Computed values

Compound, Case, Theory, Remark, Result
the gas-phase silylation WF6 + Si2Cl6 → W(SiCl3)F5 + SiCl3F, -, PBE0-D3(BJ)//ωB97X-D3(BJ), not checked against measurements, reaction enthalpy at 298 K 34.9 kJ/mol
gas-phase reaction InMe2(NHEt) → InHMe2 + HN=CHMe, -, ωB97M(2)//PBE0-D3(BJ), not checked against measurements, reaction enthalpy at 298 K 109.7 kJ/mol
the gas-phase reaction TeH(tBu) → TeH2 + Me2C=CH2, -, ωB97M-V//PBE0-D3(BJ), not checked against measurements, reaction enthalpy at 298 K 77.3 kJ/mol; Gibbs energy of reaction at 298 K and 1 bar 30 kJ/mol; Gibbs energy of reaction at 500 K and 1 bar -1 kJ/mol; Gibbs energy of reaction at 700 K and 1 bar -32 kJ/mol
gas-phase reaction Ru(C2H5)Cp(CO) + Si(OH)3(Si(OH)3) → Ru(Si(OH)3)2(C2H5)Cp(CO), "second reactant: a molecular model of an oxygen vacancy, which is an Si-Si bond; surface modeled: silica", ωB97M-V//ωB97X-D3(BJ), not checked against measurements, reaction enthalpy at 298 K -168.8 kJ/mol; Gibbs energy of reaction at 100 °C and 1 bar -84.9 kJ/mol; Gibbs energy of reaction at 200 °C and 1 bar -62.4 kJ/mol; Gibbs energy of reaction at 300 °C and 1 bar -40.0 kJ/mol; Gibbs energy of reaction at 400 °C and 1 bar -17.7 kJ/mol
gas-phase silylation MoO2(acac)2 + SiH4 → MoO2(SiH3)(acac) + Hacac, "Hacac: acetylacetone (enol), acac: acetylacetonate", r2SCAN-D4//ωB97X-D3(BJ), "not checked against measurements; a species has a lower, rearranged form", reaction enthalpy at 298 K 113.7 kJ/mol
gas-phase reaction P(NHMe)3 → PH(NHMe)2 + HN=CH2, -, r2SCAN-D4//PBE0-D3(BJ), not checked against measurements, reaction enthalpy at 298 K 134.0 kJ/mol
the gas-phase reaction ZrCp(OtBu)3 → ZrCp(OH)(OtBu)2 + Me2C=CH2, -, ωB97M-V//PBE0-D3(BJ), not checked against measurements, reaction enthalpy at 298 K 75.9 kJ/mol; Gibbs energy of reaction at 298 K and 1 bar 20 kJ/mol; Gibbs energy of reaction at 500 K and 1 bar -22 kJ/mol; Gibbs energy of reaction at 700 K and 1 bar -63 kJ/mol
the gas-phase reaction Mo(NEt2)5 → MoH(NEt2)4 + EtN=CHMe, -, r2SCAN-D4//PBE0-D3(BJ), not checked against measurements, reaction enthalpy at 298 K 82.5 kJ/mol